Computed values

Nb4TiCN4 (P-6m2); r2SCAN; ΔHf -1.18 eV per atom
La2PdIrAl4 (Amm2); PET-OMAD-S (machine-learned potential); ΔHf -0.78 eV per atom
Ga7P2As3Sb2 (R3m, no. 160); r2SCAN; ΔHf -0.36 eV per atom
Ga5As4Sb (R3m, no. 160); LAK (remark: doubtful: it includes the strain energy of another functional's geometry); ΔHf -0.41 eV per atom